Computed values

Crystal & Symmetry & Case & Theory & Remark & Result \\
\hline
AlN (aluminum nitride) & P63mc, no. 186 & ordered substitutional alloy with B occupying 1/4 of the Al sites, wurtzite structure, neutral Al3BN4 cell of symmetry Cm, B fills whole (0001) planes, in tension along [0001], other stresses relaxed & RPBE & the cell distorts with no load, and only one orientation of that was followed; B has broken a bond, so the cell is no longer wurtzite & true stress at 1% tensile strain 3.92 GPa; true stress at 2.5% tensile strain 9.95 GPa; true stress at 5% tensile strain 19.9 GPa; true stress at 7.5% tensile strain 28.9 GPa; true stress at 10% tensile strain 36.8 GPa; true stress at 12.5% tensile strain 42.7 GPa \\
initially unpassivated silver (111) surface with hydrogen adsorbed to an areal density of 10.4 atoms/nm² & - & removal of one surface atom as Ag(g), 0.86 nm² cell & r2SCAN+rVV10 & not checked against measurements; an upper bound & lowest removal energy found among the sites, with any ligands supplied by the surface 3.81 eV \\
OH-terminated α-cristobalite SiO2(101) with 4.9 single Si-OH groups per nm² & - & band of the Hf-S stretch of SH bonded to Hf (mixed with the torsion of SH bonded to Hf; one mode per cell) at the reacting site after the step O-HfBr3* + H2S → O-HfBr2(SH)* + HBr (earlier: HfBr4 binds at O-H and loses Br as HBr), 1.6 nm² cell & r2SCAN+rVV10 & the product may have lower forms; less sure, as it couples to atoms that were held & fraction of the band's vibrational character from the assigned motion 67 % \\
cubic yttrium oxide & Ia-3, no. 206 & Y-site Zn (Zn_Y), charge -2, spin 1/2, on the Y site with 6 O at a mean 2.28 Å, about C1 symmetry, nucleus: O with 1 Zn at 2.01 Å and 3 Y at 2.23 to 2.29 Å, 2.01 Å from the atom with the most spin & HSE & this charge is never the stable one & isotropic hyperfine interaction with the oxygen-17 nucleus -56.9 MHz; anisotropic part b of the ¹⁷O hyperfine interaction (A∥ = a_iso + 2b) -9.75 MHz; e²qQ/h for ¹⁷O -2.15 MHz; EFG asymmetry (Vxx − Vyy)/Vzz 0.30; net unpaired spin inside the atomic Voronoi polyhedron 0.070 electrons; integrated s spin density inside the atomic PAW sphere 0.007 electrons \\
monoclinic HfO2 & P21/c & C on O's site next to Ca on Hf's site, charge -1, spin 1/2, on the O site with 3 Hf at a mean 2.08 Å, about C1 symmetry, nucleus: C with 1 O at 1.47 Å and 2 Hf at 2.14 to 2.22 Å, part of the defect and with the most spin & DD-PBE0 on HSE06 geometries & - & A_iso(¹³C) 78.9 MHz; axial component b of the carbon-13 hyperfine tensor (A∥ = a + 2b) 63.9 MHz; net unpaired spin inside the atomic Voronoi polyhedron 0.714 electrons \\
formation of SnF3(OOH) and Si(OH)4 from H2O2 and SnF3(OSi(OH)3) in an aqueous medium & - & undissociated molecules at 1 mol/L in pure water, no explicit solvent & LC-ωPBE-D3(BJ)/SMD//B3LYP-D4 & checked against only a few measurements & ΔG of reaction (25 °C) 25.6 kJ/mol \\
amorphous indium zinc oxide with an atomic In:Zn ratio of 2:1 & - & Zn atom (bonded to 4 O; 3.72 Å from the defect) at interstitial H (charge -1; as H on metal; nearest metals Zn at 1.6 Å, Zn at 2.4 Å, In at 2.7 Å, In at 3.3 Å and In at 3.4 Å) & HSE06 on r2SCAN geometries & such values missed their lab check; a learned potential made the glass; usually not the lowest form at this charge & ⁶⁷Zn NMR quadrupolar coupling parameter C_Q -18.9 MHz \\
lone Fe adatom on stepped Pd(111) at the B step (triangular microfacet) & - & - & transition-state theory on PBEsol & the same calculation in r2SCAN+rVV10 missed its lab check on barriers; the adatom is metastable, as it's lower once it enters or rearranges the surface & k_edge per path for hopping along the step foot (T = 25 °C) 1.7e+06 s⁻¹; k_edge per path for hopping along the step foot (T = 100 °C) 2.9e+07 s⁻¹; k_edge per path for hopping along the step foot (T = 250 °C) 7.5e+08 s⁻¹; k_edge per path for hopping along the step foot (T = 400 °C) 4.5e+09 s⁻¹ \\
bare Rh(111) & - & surface Rh atom (bonded to H and 9 Rh, and to C of the adsorbate; 0.1 Å above the adsorbate-free surface's top heavy atom; one of 2 alike) beside the adsorbed product of the step Me* → CH2* + H* (earlier: Me is adsorbed alone), coverage 1.01 per nm² & r2SCAN ΔSCF on r2SCAN+rVV10 geometries & the product may have lower forms & EB(Rh 3d5/2) (EF = 0, calibrated to one experimental line) 307.14 eV; Rh 3d5/2 binding energy shift relative to the substrate peak -0.08 eV; initial-state contribution to the Rh 3d5/2 core-level shift relative to the substrate peak -0.28 eV; final-state contribution to the Rh 3d5/2 core-level shift relative to the substrate peak 0.20 eV \\
GaAl7N8 & Cm, no. 8 & Al-site Ca (Ca_Al), an ordered alloy, on the 2a site with 4 N neighbours at a mean 1.90 Å & DD-RSH-CAM & a lower state may be missing; this method missed its lab check on levels & PL band width W(300 K) for electron capture by the 0 state 0.62 eV \\
a Ge vacancy near the interface of HfO2/SiO2 on Si0.75Ge0.25(001) strained to Si & - & 1.7 Å into the Si0.75Ge0.25 from interface 4, the lower (001) face of Si0.75Ge0.25 against SiO2, at a site bonded to 4 Si, Fermi level at the VBM of Si0.75Ge0.25, against Ge & HSE & one site in one model; the defect moves or rebonds away from this site; not checked against measurements & E^f (q = +1) 2.11 eV; E^f (q = -2) 3.54 eV \\
nitrogen substituting for oxygen in amorphous gallium zinc oxide with Ga:Zn = 2:1 & - & mean over 3 sites with 2 Ga + 2 Zn around the replaced O & HSE & a learned potential made the glass; not checked against measurements, and a related check on crystals missed; the RPA puts such levels lower in energy & trap depth Ec − Et (+/-) 1.46 eV \\
RuSi & Pm-3m & Hf migration by the vacancy mechanism, on Ru's site, paired with a vacancy of Ru & r²SCAN & not checked against measurements; may not be converged with the cell's size & binding energy of the solute–vacancy pair (positive values mean binding) 0.38 eV \\
saddle point for O migration into the Ru(10-11) surface & - & the most weakly bound atom of an adsorbed layer of 10.6 O atoms/nm² (7 per cell), with the others left on the surface, between its most stable site on the surface and that up to 2.15 Å deep & rev-vdW-DF2 & - & h_O above the clean-surface top atomic plane -0.22 Å; O–Ru nearest-neighbour distance 1.94 Å; shortest distance from this oxygen atom to another oxygen atom of the layer 2.49 Å; q_Bader(O) -0.89 e \\
SiH(NMe2)3 adsorbed on bare TiN(111), ending in Ti & - & coverage 1.08 per nm², reacted: split into SiC6H18N3 (on Ti) and H (on Ti), 1 Si-H bond opened & vdW-DF2 & the same calculation in r2SCAN+rVV10 missed its lab check; other products may be lower & reactive chemisorption energy, gas-phase reference (negative = exothermic) -2.79 eV \\
clean (111) surface of aluminum & - & band of the Mo-O stretch of O bonded to Al and Mo (one mode per cell) at the reacting site after the step MoO2Cl2 → MoOCl2* + O*, 1.1 nm² cell & rev-vdW-DF2 & not checked against measurements; the product may have lower forms & IR band intensity per simulation cell (electric field along the surface normal) 14 km/mol \\